amorphous oxide of Ga and Zn in the atomic ratio 5:1, Ga atom (bonded to 4 O at 1.83 to 1.89 Å), quenched sample no. 8, free of defects / r²SCAN (remark: such values missed their lab check; a learned potential made the glass) / quadrupole coupling C_Q of ⁷¹Ga: -8.0 MHz / field-gradient asymmetry η: 0.48
non-crystalline In–Ga–Zn oxide with [In]:[Ga]:[Zn] = 1:2:1, Ga atom (bonded to 5 O; 3.35 Å from the defect) at an O vacancy holding two H (charge 0; as two H on metals; the missing O was bonded to 2 In, 1 Ga and 1 Zn; nearest metals Zn at 2.1 Å, In at 2.2 Å, Ga at 2.3 Å, In at 2.4 Å and In at 3.3 Å) / LAK on r2SCAN geometries (remark: such values missed their lab check; a learned potential made the glass) / quadrupole coupling C_Q of ⁷¹Ga: -19.2 MHz